Compound  Case  Functional  Remark  Result
(Gd, Ga)-codoped Hf0.5Zr0.5O2 in the antipolar Pbca structure (6.25% and 6.25% cation substitution, respectively, with compensating vacancies at 3.12% of O sites)  fully relaxed, single Hf14Zr14Gd2Ga2O62 SQS  HSE06 on r²SCAN+rVV10 geometries  not checked against measurements; 4f levels left out  highest filled level relative to the polar Pca21 phase's (aligned at the anions) -0.09 eV; lowest empty level relative to the polar Pca21 phase's (aligned at the anions) -0.14 eV
the gas-phase dissociation RuBr2(CO)2 → RuBr2(CO) + CO  -  B2GP-PLYP-D3(BJ)//ωB97X-D3(BJ)  not checked against measurements  bond dissociation energy at 0 K 1.95 eV